{"formula": "α-quartz silicon dioxide", "case": "(Cu_{i} + N_{O}) complex, charge +1, spin 1/2, about C1 symmetry, nucleus: O with 2 Si at 1.64 to 1.67 Å and 1 Cu at 2.20 Å, 2.2 Å from the atom with the most spin", "xc": "r2SCAN on HSE06 geometries", "local spin population from Voronoi analysis [electrons]": 0.028}
{"formula": "wurtzite ZnO", "sg": "P63mc", "case": "Fe on Zn's site, charge +1, spin 5/2, about C3v symmetry, nucleus: Fe with 4 O at 1.89 to 1.90 Å, part of the defect and with the most spin", "xc": "PBEsol on HSE06 geometries", "remark": "transition-metal guests' couplings missed their lab check; the orbital term is left out, and may be large", "isotropic ⁵⁷Fe hyperfine coupling constant A_iso [MHz]": -14.3, "axial component T of the ⁵⁷Fe hyperfine tensor (A∥ = a_iso + 2T) [MHz]": 0.03}